DFT results

Compound  Space group  Case  Method  Result
Zr-Ni-Cu compound Zr4NiCu  I422  (1 0 0) surface plane, 13.1 Å film  DFT-HSE06  E_vac − E_F 3.11 eV
Br3I3Mg2Mn  P1  -  rVV10  net magnetic moment μ 0.56 μB/atom
Sc-Pt-In compound ScPtIn2  I4/mmm  (1 0 0) surface plane, 4.5 Å film  DFT-r2SCAN  E_vac − E_F 4.04 eV
Cd3S4Te2Zn3  P3m1  chlorine-on-tellurium substitution (Cl_Te) (site 2 of 2), 1 in 8  DFT-r2SCAN  cell length a 4.156 Å; c-axis lattice parameter 20.41 Å; average bond length at the dopant site (4 nearest neighbors) 2.721 Å; relative change in volume per atom 0.220 %
Ti-Zn compound Ti4Zn  I4/mmm  neutral titanium monovacancy (V_Ti) (next to 12 Ti), 25-atom cell  DFT-r2SCAN  average outward displacement of the defect's nearest neighbors 0.027 Å; max. displacement of host atoms 0.086 Å
enargite-type copper selenophosphate  -  lead-on-phosphorus substitution (Pb_P), 1 in 4  DFT (LDA)  theoretical energy separation between the highest filled and lowest empty states 0.000 eV
Al4As4GaInSb2  Cm  -  DFT-HSE06  theoretical density 4.483 g/cm^3; mean nearest-neighbour (NN) spacing 2.505 Å; cell length a 21.70 Å; unit cell dimension b 4.179 Å; c-axis lattice parameter 7.240 Å; β angle of the conventional unit cell 109.4 degrees
A15 V3Ge  Pm-3n  Si substituting for V, 1 in 24  DFT-PBEsol  substitution energy E_sub -0.15 eV
Hf-Ta-Ir compound Hf2TaIr  P4/mmm  nickel-on-iridium substitution (Ni_Ir), 1 in 8  MS-B86bl  N(E) within ~0.4 eV of E_F 0.844 states/eV per atom
HfZr2MoC4  C2/m  (010) surface, 6.4 Å film  HSE12  theoretical E_gap 0.00 eV
lanthanum iridium rhodium arsenide LaIrRhAs2  P4/nmm  (1 0 0) surface plane, 4.3 Å film  r2SCAN+D3(BJ)-ATM+SOC  E_vac − E_F 3.70 eV
Ni-Pd-Au-Zn compound NiPdAuZn3  I4/mmm  -  HISS  mean atomic volume 13.8 Å^3/atom